compound  space group  system  method  bulk modulus B [GPa]
orthorhombic Mg₄La₄BiAs₃O₂  Amm2, #38  with the lattice vectors of Mg₄La₄BiSb₃O₂  PBEsol  49